First-principles data

amorphous InGaZnO4, In atom (bonded to 6 O; 2.74 Å from the defect) at interstitial H (charge -1; as H on metal; nearest metals Zn at 1.8 Å, Ga at 1.8 Å, In at 2.1 Å, In at 2.7 Å and Zn at 3.1 Å) by r²SCAN (remark: not checked against measurements; a learned potential made the glass; usually not the lowest form at this charge; without the cell's charged background, about 0.2 eV higher per unit of positive charge; with the core hole its sign may differ) => initial-state indium 1s core-electron binding energy minus its mean value in the film without defects 0.19 eV, defect-induced initial-state shift in the In 1s binding energy of the same atom 0.00 eV